Computed values

Q: What does our DFT code (PBE) give for AlGaP2/GaAs (cation first, ε = −1% in GaAs) (remark: positive if it keeps its carrier in the second material)?
A: The valence band offset is 0.593 eV and the conduction band offset (CBO) is 0.240 eV.

Q: What does our DFT code (LDA) give for AlInAs2/Al3GaAs2Sb2 (anion first, ε = +0% in Al3GaAs2Sb2) (remark: positive if it keeps its carrier in the second material)?
A: The valence band offset is 0.247 eV and the conduction band offset (CBO) is -0.0948 eV.

Q: What does our DFT code (LDA) give for the Ga3InAs3Sb/Ge heterojunction with cation–Ge interface bonds and +1% strain in the Ge (remark: positive if it keeps its carrier in the second material)?
A: The valence band offset is 0.330 eV.

Task: estimate the VASP (LAK) result for AlIn3As4 on AlGa3Sb4 at −0.5% strain, cation first (remark: positive if it keeps its carrier in the second material).
Answer: valence band offset 0.656 eV and conduction band offset (CBO) -0.473 eV

Q: What does VASP (PBE) give for InAs/Al3InSb4 (cation first, ε = −1% in Al3InSb4) (remark: positive if it keeps its carrier in the second material)?
A: The valence band offset is 0.200 eV and the conduction band offset (CBO) is -1.41 eV.

Q: What does VASP (LAK) give for Al4AsSb3/GaSb (cation first, ε = +0% in GaSb) (remark: positive if it keeps its carrier in the second material)?
A: The valence band offset is 0.553 eV and the conduction band offset (CBO) is 0.0159 eV.

Task: estimate the HSE06 with PBE spin-orbit shift and PBE potential alignment result for InP on InAs at −2% strain, cation first (remark: positive if it keeps its carrier in the second material).
Answer: valence band offset 0.396 eV and conduction band offset (CBO) 0.536 eV

Q: What does our DFT code (LDA) give for AlSb on In2PAs at +0.9% strain, cation first (remark: positive if it keeps its carrier in the second material)?
A: The valence band offset is -0.339 eV and the conduction band offset (CBO) is 1.34 eV.

Q: What does VASP (LAK) give for Al3InAs4 on Ge7Sn at +1% strain, anion first (remark: positive if it keeps its carrier in the second material)?
A: The valence band offset is 0.812 eV and the conduction band offset (CBO) is 1.22 eV.

Task: estimate the HSE06 with PBE spin-orbit shift and PBE potential alignment result for AlSb/AlGa3Sb4 (cation first, ε = −1.6% in AlGa3Sb4) (remark: positive if it keeps its carrier in the second material).
Answer: valence band offset 0.300 eV and conduction band offset (CBO) 0.232 eV

Q: What does VASP (PBE) give for GaInPSb on InAs at −0.5% strain, cation first (remark: positive if it keeps its carrier in the second material)?
A: The valence band offset is -0.304 eV and the conduction band offset (CBO) is 0.324 eV.

Task: estimate the VASP (LAK) result for MgCd3S3Te/GaIn3As4 (cation first, ε = −1.5% in GaIn3As4) (remark: positive if it keeps its carrier in the second material).
Answer: valence band offset 1.41 eV and conduction band offset (CBO) -0.328 eV

Q: What does our DFT code (r²SCAN) give for AlAs/GaAs (cation first, ε = −0.5% in GaAs) (remark: positive if it keeps its carrier in the second material)?
A: The valence band offset is 0.455 eV and the conduction band offset (CBO) is 0.291 eV.

Task: estimate the VASP (LAK) result for Al2In2AsSb3/Ga3InSb4 (cation first, ε = −2.5% in Ga3InSb4) (remark: positive if it keeps its carrier in the second material).
Answer: valence band offset 0.378 eV and conduction band offset (CBO) 0.0592 eV

Q: What does VASP (LAK) give for Al3GaP4 on GaP at +1.9% strain, anion first (remark: positive if it keeps its carrier in the second material)?
A: The valence band offset is 0.486 eV and the conduction band offset (CBO) is -0.193 eV.

Q: What does our DFT code (r²SCAN) give for CdS/Ga3InAs4 (anion first, ε = +0% in Ga3InAs4) (remark: positive if it keeps its carrier in the second material)?
A: The valence band offset is 0.808 eV and the conduction band offset (CBO) is 0.279 eV.